{"compound": "alpha-aluminium oxide", "space_group": "R-3c", "system": "Mg-Y pair (Mg_Al–Y_Al), charge +2, spin 3/2, about C1 symmetry, nucleus: O with 3 Al at 1.90 to 1.95 Å, 1 O at 2.18 Å and 1 Mg at 2.41 Å, 2.79 Å from the atom with the most spin", "method": "r²SCAN on HSE06 geometries", "remark": "in a test radical the isotropic part was over 25% off the all-electron value", "isotropic hyperfine parameter a for ¹⁷O [MHz]": -28.7, "uniaxial hyperfine constant b of the oxygen-17 nucleus (A∥ = a + 2b) [MHz]": -30.2}
{"compound": "w-aluminum nitride", "system": "Ca-Zn pair (Ca_Al–Zn_Al), charge -1, spin 1/2, about Cs symmetry, nucleus: N with 4 Al at 1.86 to 1.91 Å, 2.79 Å from the atom with the most spin, mean of 2 alike", "method": "PBEsol on HSE06 geometries", "¹⁴N Fermi contact hyperfine constant [MHz]": 1.79, "nitrogen-14 anisotropic hyperfine parameter (A∥ − a)/2 [MHz]": 2.39, "N↑ − N↓ in the atom's Voronoi cell [electrons]": 0.043}
{"compound": "α-cristobalite SiO2(101) with 4.9 single silanols per nm²", "system": "O atom (in H3O2Si; bonded to O and Si) of the adsorbed product of the step O-SiH3* + H2O2 → O-SiH2(OOH)* + H2 (earlier: SiH3(NiPr2) binds at O-H and loses NiPr2 as HNiPr2), coverage 0.61 per nm²", "method": "r²SCAN+rVV10", "remark": "the product may have lower forms", "length of the O–O bond [Å]": 1.47, "r(O-Si) [Å]": 1.66, "vertical distance above the highest heavy atom of the adsorbate-free surface [Å]": 2.1}
{"compound": "hydroxyl-terminated β-Ga2O3(010), 5.8 terminal OH and 5.8 bridging OH per nm²", "system": "reaction O-H* + GaBr3 → O-GaBr2* + HBr (first ligand exchange), 1.37 nm² supercell", "method": "HSE06-D3(BJ)//r²SCAN+rVV10", "remark": "not checked against measurements", "adsorption energy before reaction, E(adsorbed) − E(separated) [eV]": -1.95, "E_rxn (separated products vs. separated reactants) [eV]": -0.68, "best-site reaction energy including product desorption, from separated reactants to separated products (best of the sites found) [eV]": -1.25, "energy change from separated reactants to products still adsorbed on the surface [eV]": -1.12, "E_des (product) [eV]": 0.44}
{"compound": "gas-phase dissociation V(SiMe3)Cl3 → V(SiMe3)Cl2 + Cl", "method": "ωB97M-V//ωB97X-D3(BJ)", "remark": "not checked against measurements", "BDE at 0 K [eV]": 3.54}
{"compound": "reaction Rh(hfac)(CO)2* → Rh(CO)2* + hfac* on Rh(211) precovered with 11.2 B per nm²", "system": "1.78 nm² cell, hfac: hexafluoroacetylacetonate", "method": "harmonic transition-state theory on r²SCAN+rVV10//rev-vdW-DF2", "remark": "the same calculation in rev-vdW-DF2 missed its lab check on clean surfaces' barriers; the surface itself rearranges; DFT didn't follow the whole path; the slab's lower magnetic state isn't used; may be too fast, as any rise to the separated fragments isn't counted", "log10 of the forward rate coefficient in s⁻¹ at 200 °C": 4.3, "log10 of the forward rate coefficient in s⁻¹ at 300 °C": 5.8, "log10 of the forward rate coefficient in s⁻¹ at 400 °C": 7.0, "reactive sticking coefficient at 300 °C (log10)": 0.0}
{"compound": "the reaction Ni(tmeda)Cl2(g) + 1/3 (CH3)2NNH2(g) → Ni(s) + tmeda(g) + 2/3 HCN(g) + 2 HCl(g)", "system": "tmeda: tetramethylethylenediamine", "method": "CCSD(T) with measured sublimation enthalpies", "change in enthalpy on reaction, ΔH, at 298 K [eV]": 2.11}
{"compound": "gas-phase protolysis Pt(MeCp)(CH3)2Cl + HCl → Pt(MeCp)(CH3)Cl2 + CH4", "method": "r²SCAN-D4//ωB97X-D3(BJ)", "remark": "the same calculation in ωB97M-V missed its lab check on activation energies", "singlet TS enthalpy at 298 K with respect to the isolated reactants (step 1 of 2) [kJ/mol]": 107.7}
{"compound": "VCl4···H2O2 precursor complex on the gas-phase protolysis pathway to V(OOH)Cl3 + HCl", "system": "S = 1/2", "method": "PBE0-D3(BJ)//ωB97X-D3(BJ)", "remark": "not checked against measurements", "H(298 K) − ΣH(free reactants, 298 K) [kJ/mol]": -32.5}
{"compound": "amorphous HfO2 film on a monolayer of MoS2", "system": "added Cl atom (bonded to 3 Mo at 2.47 to 2.75 Å; 1.4 Å into the monolayer MoS2 from the interface) at Cl on S's site with added H (charge +1; spin moment 1 μB; 0.6 Å into the monolayer MoS2 from the interface) in a stack", "method": "HSE06 ΔSCF on HSE06+D3(BJ) geometries", "remark": "atoms' shifts narrowly missed their lab check; one small model of the interface; the mean of any spin-split line", "Cl 2p3/2 binding energy referenced to the valence band maximum of monolayer MoS2, single-line calibrated [eV]": 198.13}
{"compound": "amorphous In-Ga-Zn oxide (In:Ga:Zn = 1:3:2)", "system": "O atom (bonded to 2 Ga and 1 Zn; to 2 Ga and 2 Zn without the defect; 2.15 Å from the defect) at an O vacancy holding one H (charge +1; as H on metal; the missing O was bonded to 2 Ga and 2 Zn; nearest metals Zn at 1.7 Å, Ga at 1.9 Å, Ga at 2.3 Å, Zn at 2.4 Å and Ga at 3.4 Å)", "method": "DFT (r2SCAN)", "remark": "such values missed their lab check; a learned potential made the glass", "nuclear quadrupole coupling constant C_Q of ¹⁷O [MHz]": 5.63, "asymmetry parameter η of the electric field gradient tensor": 0.42}
{"compound": "reaction Hf(CH3O)(MeCp)2(CH3)(NH2)* + H* → Hf(CH3O)(MeCp)2(NH2)* + CH4* on Hf/N-terminated HfN(100)", "method": "RPBE//rev-vdW-DF2", "remark": "this method puts whole depositions too far uphill", "ΔE_rxn (species adsorbed separately) [eV]": -0.62}
{"compound": "Ge(001) with an overlayer of Al2O3", "system": "Al atom (bonded to 5 O at 1.79 to 1.98 Å; 3.4 Å from the defect's centre; 2.9 Å into the amorphous Al2O3 from the interface) at a Ge dangling bond (backed by three Ge) (charge +1; 0.3 Å into the Ge from the interface) in a stack", "method": "r²SCAN ΔSCF on HSE06 geometries", "remark": "atoms' shifts narrowly missed their lab check; one small model of the interface; includes a wider rearrangement of the stack; the frozen core made Al's shifts 12% off in test molecules", "Al 2p binding energy shift relative to the average inside the defect-free amorphous Al2O3 [eV]": 0.52}
{"compound": "hydroxylated m-HfO2(-111) surface with 2.3 nm⁻² terminal and 2.3 nm⁻² bridging OH", "system": "reaction O-H* + NbCl5 → O-NbCl4* + HCl (first ligand exchange), cell area 1.31 nm²", "method": "r²SCAN+rVV10", "remark": "a surface atom is also pulled from its site; other bonds change too", "equilibrium length of the product's newly created Nb-O bond [Å]": 1.89}
{"compound": "hexagonal molybdenum monocarbide (MoC)", "space_group": "P-6m2", "system": "vacancy-assisted La migration, occupying the Mo lattice site, associated with a missing Mo atom", "method": "PBEsol on r²SCAN geometries", "remark": "the same calculation in r2SCAN missed its lab check", "E_a for diffusion at constant c_v [eV]": 1.77}
{"compound": "germanium-I", "system": "Bi-P pair (Bi_Ge–P_Ge), at the measured lattice, charge +1, spin 1/2, about Cs symmetry, nucleus: Ge with 4 Ge at 2.44 to 2.45 Å, 8.35 Å from the atom with the most spin, mean of 2 alike", "method": "DD-PBE0 on HSE06 geometries", "remark": "this charge is never the stable one", "N↑ − N↓ in the atom's Voronoi cell [electrons]": 0.018}
{"compound": "Hf0.5Zr0.5O2 (orthorhombic, Pca21, polar) with 3.12% of the anions replaced by N and 3.12% by F", "system": "σ = 0, Hf16Zr16O60N2F2 SQS (one configuration), monodomain, direction 1 = longest axis, direction 3 = +P defined from the fluorite structure", "method": "DFT (r2SCAN)", "remark": "not checked against measurements", "piezoelectric coefficient e33 [C m⁻²]": -1.08, "piezoelectric coefficient e31 [C m⁻²]": -1.76, "piezoelectric coefficient e32 [C m⁻²]": -1.52, "piezoelectric coefficient e15 [C m⁻²]": -0.30, "piezoelectric coefficient e24 [C m⁻²]": 0.61}
{"compound": "O3≡Si• dangling bond near the SiO2/Si0.75Ge0.25(001) interface, with the Si0.75Ge0.25 pseudomorphically strained to Si", "system": "3.6 Å into the amorphous SiO2 from interface 2, total charge 0, reaction: Si-H + NH3 → Si-NH2 + H2", "method": "HISS", "remark": "one path at one site in one model; an end point may not be fully relaxed; the reactants have a lower arrangement; the products have a lower arrangement; not checked against measurements", "reaction energy [eV]": -0.26}
{"compound": "cubic scandium trialuminide (Al3Sc)", "space_group": "Pm-3m", "system": "L1_2 structure, uniaxial compression along [110], all other stress components relaxed", "method": "DFT (r2SCAN)", "remark": "past the first instability in r2SCAN", "d(Al–Al) of the most stretched bond at a compressive strain of 18% [Å]": 2.961, "d(Al–Al) of the most stretched bond at a compressive strain of 20% [Å]": 2.963, "d(Al–Al) of the most stretched bond at a compressive strain of 22% [Å]": 2.976, "d(Al–Al) of the most stretched bond at a compressive strain of 24% [Å]": 2.988, "d(Al–Al) of the most stretched bond at a compressive strain of 26% [Å]": 2.985, "d(Al–Al) of the most stretched bond at a compressive strain of 28% [Å]": 2.980}
{"compound": "4H-silicon carbide", "system": "B-Be pair (B_Si–Be_Si), 4H polytype, charge 0, spin 1/2, on the hexagonal site of Si and the hexagonal site of Si, about C1 symmetry, nucleus: Si with 4 C at 1.86 to 1.93 Å, 1.86 Å from the atom with the most spin", "method": "hybrid DFT (HSE06)", "remark": "the cell is far too small for this state; the isotropic part lacks core polarization", "isotropic hyperfine constant a(²⁹Si) [MHz]": 11.1, "²⁹Si anisotropic hyperfine parameter b (with A∥ = a + 2b) [MHz]": -0.94}
{"compound": "reaction Ru(cyclo[C(CHCH3)CHCHCHCH])(dmpd)* → Ru(dmpd)* + cyclo[C(CHCH3)CHCHCHCH]* on Ru(0001)", "system": "dmpd: 2,4-dimethylpentadienyl", "method": "harmonic transition-state theory on optB88-vdW//rev-vdW-DF2", "remark": "the same calculation in rev-vdW-DF2 missed its lab check on barriers; an adsorbate's ring lies on the surface, and has nearly left its metal", "log10 of the forward rate coefficient in s⁻¹ at 200 °C": 6.5, "log10 of the forward rate coefficient in s⁻¹ at 300 °C": 7.7, "log10 of the forward rate coefficient in s⁻¹ at 400 °C": 8.5}
{"compound": "ordered Hf0.5Zr0.5O2", "space_group": "Pc", "system": "La-Sc pair (La_Hf–Sc_Hf), ferroelectric orthorhombic phase with alternating (001) planes of Hf and Zr, q = -1, S = 1/2, near-C1 symmetry", "method": "DD-PBE0 on HSE06 geometries", "remark": "this charge is never the stable one", "total spin-up minus spin-down population of the Hf atoms [electrons]": -0.01, "total spin-up minus spin-down population of the La atoms [electrons]": 0.03, "total spin-up minus spin-down population of the O atoms [electrons]": 0.99, "total spin-up minus spin-down population of the Sc atoms [electrons]": -0.01, "total spin-up minus spin-down population of the Zr atoms [electrons]": -0.01}
{"compound": "Ge-Ge bond oxidation of Ge(OH)3-GeH3 (germanium cluster model) by H2O2 with HCl in aqueous solution", "system": "3 additional explicit water molecules, 1 M preassociated etchant, stepwise oxidation", "method": "ωB97M-V/SMD//B3LYP-D4", "remark": "this method missed its lab check; the change with temperature is unreliable; a lower path may exist; ωB97M-V's barriers for Ge and SiGe are far above those from measured etch rates", "Δ‡G at 80 °C (greatest increase from the reactants or any preceding local minimum) [kJ/mol]": 120.1, "log10(k_Eyring/s⁻¹) per bond at 80 °C with 1 mol/L pre-associated etchant": -4.9}
{"compound": "[Mn(H2O)6]³⁺ + C2H3O2⁻ ⇌ [Mn(C2H3O2)(H2O)5]²⁺ + H2O in water", "system": "ligand, in any protonation state: acetate", "method": "PBE0-D3(BJ)/SMD//B3LYP-D4 with no outer waters", "remark": "the same calculation in ωB97M-V/SMD missed its lab check; the method's mean absolute error on like measurements is 10.0 log units", "log10 of the stability constant at 25 °C": 20.0}